We ran r2SCAN+U on KAgPuCl5 in C2/c and found that its E_f is -1.92 eV per atom.